{"compound": "Ca2Au5Sn", "space_group": "I4mm", "method": "r²SCAN", "mean Bader atomic volume of calcium [Å^3]": 13.6, "mean Bader atomic volume of gold [Å^3]": 26.0, "mean Bader atomic volume of tin [Å^3]": 23.2}
{"compound": "CsPdI2Br6", "space_group": "C2", "method": "r2SCAN+rVV10", "mean Bader atomic volume of cesium [Å^3]": 41.2, "mean Bader atomic volume of palladium [Å^3]": 15.7, "mean Bader atomic volume of iodine [Å^3]": 45.9, "mean Bader atomic volume of bromine [Å^3]": 36.1}
{"compound": "Ga2PuBr5", "space_group": "Fmmm", "method": "HSE", "theoretical VBM–CBM gap [eV]": 0.00}
{"compound": "Sr3CaNi2W2O12", "space_group": "P1", "method": "r2SCAN+U", "per-atom electron population of the occupied Ni(3d) states": 8.2, "mean energy of the filled nickel 3d states measured from the valence band edge [eV]": -2.36, "per-atom electron population of the occupied W(5d) states": 3.0, "mean energy of the filled tungsten 5d states measured from the valence band edge [eV]": -4.34, "per-atom electron population of the occupied O(2p) states": 5.1, "mean energy of the filled oxygen 2p states measured from the valence band edge [eV]": -2.35}
{"compound": "Pd9PtGa2", "space_group": "P4/mmm", "method": "r²SCAN", "bulk resistivity times mean free path along the axis where the product is largest [×10⁻¹⁶ Ω m²]": 16.4}
{"compound": "Y2CuInS4", "space_group": "Cmcm", "method": "r²SCAN", "modulus of rigidity [GPa]": 31.2, "Young's modulus [GPa]": 79.3, "Poisson ratio": 0.27, "ρ_calc [g/cm³]": 4.42, "bulk modulus [GPa]": 57.3, "universal anisotropy": 0.31}
{"compound": "Y12Ni6Te", "space_group": "Im-3", "method": "r²SCAN", "reflectivity for light of wavelength 450 nm [%]": 52, "reflectivity for light of wavelength 550 nm [%]": 49, "reflectivity for light of wavelength 633 nm [%]": 49, "reflectivity for light of wavelength 650 nm [%]": 49}
{"compound": "IrInSb", "space_group": "F-43m", "method": "r²SCAN", "per-atom electron population of the occupied Ir(5d) states": 8.3, "band center ε_5d − EF of occupied Ir states [eV]": -2.58, "per-atom electron population of the occupied In(5s) states": 1.2, "band center ε_5s − EF of occupied In states [eV]": -5.97, "per-atom electron population of the occupied In(5p) states": 1.9, "per-atom electron population of the occupied Sb(5s) states": 1.5}
{"compound": "Zr2Ir3Ge", "space_group": "R-3m", "method": "r²SCAN", "density of states at the Fermi level [per eV per atom]": 0.46}
{"compound": "Cu2AuZn", "space_group": "P4/mmm", "method": "r²SCAN", "per-atom electron population of the occupied Cu(3d) states": 9.8, "band center ε_3d − EF of occupied Cu states [eV]": -3.01, "per-atom electron population of the occupied Au(5d) states": 9.7, "band center ε_5d − EF of occupied Au states [eV]": -5.41, "per-atom electron population of the occupied Zn(3d) states": 10, "band center ε_3d − EF of occupied Zn states [eV]": -7.82}
{"compound": "Ta2CrFe", "space_group": "Fm-3m", "method": "r²SCAN", "nearest-neighbour bond length d(Ta–Cr) [angstrom]": 2.64, "nearest-neighbour bond length d(Ta–Fe) [angstrom]": 2.64}
{"compound": "Rh3CuGa2", "space_group": "P-3m1", "method": "r²SCAN", "Rh 4d projected DOS at the Fermi level (states/eV per Rh atom)": 0.64, "Cu 3d projected DOS at the Fermi level (states/eV per Cu atom)": 0.35, "Ga 4s projected DOS at the Fermi level (states/eV per Ga atom)": 0.022, "Ga 4p projected DOS at the Fermi level (states/eV per Ga atom)": 0.11}
{"compound": "LaPt3B", "space_group": "P4mm", "method": "r²SCAN", "ε′(633 nm)": 3.3, "imaginary permittivity ε″ at 633 nm": 35}
{"compound": "CaPdSn", "space_group": "P-62m", "method": "r²SCAN", "ratio of absorption cross-section to particle volume for a small sphere suspended in water at wavelengths of 400 to 700 nm [μm²/μm³]": 23, "ratio of absorption cross-section to particle volume for a small sphere suspended in water at wavelengths of 700 to 1350 nm [μm²/μm³]": 5.9}
{"compound": "Pd6ScO8", "space_group": "Fm-3m", "method": "r²SCAN", "ε′(633 nm)": 13, "imaginary permittivity ε″ at 633 nm": 4.1}
{"compound": "V2MoO8", "space_group": "Cmm2", "method": "r2SCAN+rVV10", "CBM effective mass [m_0]": 1.30}